crystal & symmetry & case & theory & remark & result \\
\hline
CsGeBiI₆ & No. 149 & - & DFT-PBEsol & - & formation energy -0.85 eV per atom \\
AlBrI₂ & No. 2 & 8 GPa & SCAN0 & - & calculated band gap 2.44 eV \\
UNi₂Ge₂ & No. 139 & +2% equibiaxial strain in (100) & DFT (LDA) & - & magnetic moment 0.00 μB per atom \\
ZrTi2SnS8 & C2/m & - & DFT-r2SCAN & - & formation energy -1.27 eV per atom \\
AgCo2AlTe4 & I-42m & - & MS-PBEl & not the ground state; doubtful & density of states within about 0.2 eV of the Fermi level 0.836 states/eV per atom \\
BaYFe₂O₅ & No. 123 & - & DFT-r2SCAN & - & magnetic moment 0.98 μB per atom \\
Au₂Mg₃ & No. 166 & - & DFT-r2SCAN & - & formation energy -0.29 eV per atom \\
PbB₂O₃F₂ & No. 157 & - & r2SCAN+rVV10 & - & lattice constant a 4.511 Å; lattice constant c 4.626 Å; density 6.412 g/cm³; mean distance to the nearest neighbour 1.582 Å \\